At the r2SCAN level, a Ga atom (bonded to 4 O; 3.52 Å from the defect) at an O vacancy (charge +2; the missing O was bonded to 1 In, 1 Ga and 2 Zn; nearest metals Zn at 2.2 Å, In at 2.5 Å, Ga at 2.7 Å, Zn at 3.0 Å and In at 3.5 Å) in amorphous InGaZnO<sub>4</sub> generated with a cooling rate of 3 K/ps (remark: such values missed their lab check; a learned potential made the glass; includes a lasting rearrangement of the glass) shows a ⁷¹Ga C_Q of 21.2 MHz and a η (EFG) of 0.24.